Computed values

Compound	Symmetry	Case	Method	Remark	Mean density of states in a window of roughly ±0.4 eV centred on E_F [states/eV per atom]
Sr2CaGa2Ge2	Immm	-	r2SCAN+D3(BJ)-ATM	-	0.272
cubic RhCa2	Fm-3m, cubic	-	OFR2	-	0.613
Ti3Co	Cmcm	Pd substituting for Co, 1 in 6	LDA	-	1.307
rhombohedral Al7La3Mg2	R-3m, rhombohedral	In_Al (7-fold site), 1 out of 28	r2SCAN+D3(BJ)	-	0.403
Au2GaSn2	Cmc21	-	r2SCAN+D3(BJ)	-	0.265
monoclinic TiSTe	P2/m, monoclinic	-	revTPSS	-	0.401
monoclinic AlBa2Te4	P21/m, monoclinic	Br_Te (site 1 of 3), 1 out of 16	optPBE-vdW	doubtful	0.124
cubic Al2ScLa	Fm-3m, cubic	neutral Sc_La, supercell size: 64 atoms	r2SCAN+SOC	-	0.470
orthorhombic Mo3Nb2Ta	Pmma, orthorhombic	neutral Nb_Ta, supercell size: 24 atoms	r2SCAN-L	-	0.757
monoclinic Ta2Zr3C5	C2/m, monoclinic	W_Ta, 1 out of 6	HSEsol+SOC	-	0.230
trigonal AlGa2N2P	P3m1, trigonal	neutral Vac_N (next to 3 Al and 1 Ga), supercell size: 24 atoms	HISS	-	0.126
Sc2AlSi2	P4/mbm	-	HSEsol	-	0.285
rhombohedral Al3PtCa2	R-3m, rhombohedral	-	GGA-PBEsol	-	0.464
rhombohedral V2CS	R-3m, rhombohedral	-	HISS	-	0.379
monoclinic VTa8N9	Cc, monoclinic	mid pair	GGA-PBEsol	-	0.085
Ir2Ni3Cu3Al8	P4mm	Ag substituting for Cu (next to 8 Al, 1 Cu and 5 Ir), 1 in 6	GGA-PBEsol	-	0.345